Simulation summary

With PBEsol ΔSCF on r²SCAN+rVV10 geometries, we obtain for a Cl atom (in AlCl2; bonded to Al, and to Hf of the surface; accepting an H bond from O) of reacted AlCl3 (split into AlCl2 (on Hf and O) and Cl (on Hf)) on hydroxylated m-HfO2(001) at a bridging OH coverage of 7.6 nm⁻² (coverage 0.95 per nm²) (remark: not checked against measurements; other products may be lower) a core-level Cl 2p3/2 binding-energy shift (relative to Cl bonded to Al in gaseous AlCl3) of -2.52 eV.

With r2SCAN, we obtain for the W-C pair (W on Mo's site and interstitial C) in Mo (space group Im-3m) (108-site supercell, 3.54 Å apart, sharing 2 host neighbours, C beside 6 Mo) a shortest C-Mo distance of 1.95 Å.

With r²SCAN+rVV10, we obtain for the band of the Hf-O stretch of OH bonded to Hf (mixed with the bend of OH bonded to Hf; the higher in wavenumber of 2 such; one mode per cell) at the reacting site before the step Hf-O-H* + HfCl4 → Hf-O-HfCl3* + HCl (earlier: HfCl4 binds at O-H and loses Cl as HCl, then H2O replaces the grafted group's Cl with OH, releasing HCl (three times)) on α-cristobalite SiO2(101) with 4.9 single silanols per nm² (1.6 nm² cell) a mean length of the stretching bonds of 1.987 Å and a Cartesian force constant between the bond's two atoms (along the bond) of 17.2 eV/Å².

Calculations on a lone Ru atom adsorbed on H-covered Si(100)-2×1 (two H per dimer, one on each Si atom) (including any reaction with the surface) with PBEsol (remark: the same calculation in r2SCAN+rVV10 missed its lab check; an atom lies within the surface; it reacts with the surface, and a lower structure may well be missing) yield a binding energy against the free atom (positive if bound) of 6.28 eV.